Simulation summary

Task: estimate the vdW-DF-cx result for monoclinic Tl2SnF2Cl4 [C2/m, no. 12] (-2% biaxial strain in the (001) plane).
Answer: hole effective mass (harmonic mean over directions) 0.787 m_0

Q: What does r²SCAN+D3(BJ) give for tetragonal CHN [I4mm, no. 107] (at 2 GPa)?
A: The m_e* is 1.36 m_0.

Q: What does DFT-LDA give for tetragonal LaPt2Ni [P4/mmm, no. 123]?
A: The V/N is 16.7 Å3/atom.

Q: What does DFT-LDA give for rhombohedral Sn5Se6 [R-3m, no. 166] (+2% biaxial strain in the (0001) plane, other dimensions held)?
A: The computed energy band gap is 0.00 eV.

Q: What does r2SCAN meta-GGA give for tetragonal ZrSnS4 [P-4m2, no. 115]?
A: The V/N is 23.8 Å3/atom.

Task: estimate the SCAN+rVV10 result for monoclinic C26H20N2O4Se4 [C2/c, no. 15].
Answer: ΔH_f -0.12 eV atom⁻¹

Task: estimate the MACE-MPA-0 (machine-learned potential) result for Hf5Mn4Cu [P4/mmm].
Answer: V/N 16.2 Å3/atom

Q: What does Hartree-Fock give for Mo3Se2S2Te2 [Cm]?
A: The computed energy band gap is 4.71 eV.

Task: estimate the GLLB-SC result for tetragonal MgPb4SSe4 [I4/m, no. 87] (+0.5% biaxial strain in the (001) plane).
Answer: m_e* 0.24 m_0

Task: estimate the PBEsol+DMFT result for rhombohedral Li4Co3IrTe8 [R-3m, no. 166].
Answer: largest paramagnetic-state d-shell local moment at long times 0.135 Bohr magnetons, instantaneous d-shell moment (maximum over sites) 1.319 Bohr magnetons and quasiparticle mass enhancement 1.137

Task: estimate the r2SCAN meta-GGA result for Si5GeC4 [Imm2] (-2% uniaxial strain along [100]).
Answer: V/N 11.8 Å3/atom

Q: What does r²SCAN+SOC give for tetragonal LiIn2BiSe2 [I-4m2, no. 119]?
A: The computed energy band gap is 0.00 eV.

Q: What does DFT (PBEsol) give for monoclinic Co5Cu [P2/m, no. 10] (+3% biaxial strain in the (010) plane, other dimensions held) (remark: doubtful)?
A: The E_strain is 27.89 meV/atom.

Q: What does r2SCAN meta-GGA give for Cs2MgClI3 [Immm]?
A: The ρ is 4.001 g/cm³, the mean NN distance is 3.080 Å, the a is 5.108 Å, the lattice parameter b is 5.941 Å, the unit-cell edge length c is 19.32 Å and the mean distance between the magnesium site and the 2 closest atoms is 2.554 Å.

Task: estimate the GW (G₀W₀@PBE) result for delafossite YCuO2 [R-3m, no. 166] (+2.4% biaxial strain in the (10-10) plane).
Answer: computed E_g (direct) 3.869 eV

Task: estimate the r2SCAN meta-GGA result for cubic MnFe7 [Im-3m, no. 229] (remark: doubtful).
Answer: ΔH_f 0.06 eV atom⁻¹